According to mBJ, HfSiC2 in P63mc, no. 186 (+1.6% equibiaxial strain in (0001)) has a theoretical minimum direct energy gap of 1.957 eV. At the WC level, PbAsO3 in Fm-3m, no. 225 shows a theoretical minimum direct energy gap of 1.034 eV. According to HSE06@PBE, Li8ZrO6 in R-3, no. 148 (strained +1.8% in shear between [11-20] and [1-100]) has a theoretical minimum direct energy gap of 7.208 eV. At the PBE0 level, CdPbSeTe in Pmm2, no. 25 shows a theoretical minimum direct energy gap of 2.533 eV.